First-principles data

We ran rev-vdW-DF2 on the band of the symmetric C-H stretch of CH3 bonded to Si (one mode per cell) at the reacting site after the step SiH3CH3(g) → SiH2CH3* + H* (at neighbouring atoms of two dimers in one row (bare Ge and bare Ge)) on clean Si(001)-2×1 (2.4 nm² cell) (remark: the product may have lower forms) and found that its harmonic wavenumber is 2921 1/cm.
When the band of the O-H stretch of OH bonded to Si (3 modes per cell) at the reacting site before the step O-H* + Hf(OMe)4 → O-Hf(OMe)3* + MeOH on α-cristobalite SiO2(101) surface with 4.9 single silanol groups per nm² (1.6 nm² cell) is calculated with PBEsol (remark: such values missed their lab check in r2SCAN+rVV10), the ω_harm (intensity-weighted mean) is 3588 1/cm.